## clean wurtzite ZnO(10-10), F atom (in FN; bonded to N) of reacted NF3 (split into FN (on O) and 2 × F (on Zn)), at a coverage of 0.75/nm²
r2SCAN+rVV10 results
remark: other products may be lower
bond length F-N: 1.43 Å
height above the adsorbate-free surface's top heavy atom: 2.1 Å